Calculations on the (100) surface of NaLaTi2O6 (space group I-42m) (10.9 Å film) with PET-MAD-S 1.6 (machine-learned potential) yield a γ_surf of 1.13 J m-2. With PBE, we obtain for the (010) surface of GaAlN2 (space group Cm) (6.3 Å film) a ⟨d_NN⟩ of 1.852 Å, a slab thickness between the outermost nuclei of 4.846 Å and a minimum atomic pair distance r_min of 1.795 Å.